With DFT-PBEsol, we obtain for S grain-boundary diffusion in the (11-21)[1-100] symmetric tilt GB of HCP Ru (remark: the same calculation in r2SCAN missed its lab check) a segregation energy from its most stable site in bulk Ru (negative if bound) of -1.41 eV.

With DFT-PBEsol, we obtain for Ge diffusion along the coincidence interface of Ru(0001) with Ti-terminated TiN(111) (matched at 16:13 surface cells, rotated by 13.9°, TiN strained by 0.3% and 0.3%) (remark: the same calculation in r2SCAN missed its lab check; an idealized interface) a segregation energy from its most stable site in bulk Ru (negative if bound) of -0.72 eV.

With DFT (r2SCAN), we obtain for Cu diffusion along the coincidence interface of Ru(0001) with N-terminated WC-type TaN(0001) (coincidence-site match of 16:13 surface cells, θ = 13.9°, TaN strain 2.2%, 2.2%) (remark: this method missed its lab check; an idealized interface; not relaxed in its magnetic state) a segregation energy from its most stable site in bulk Ru (negative if bound) of -0.90 eV.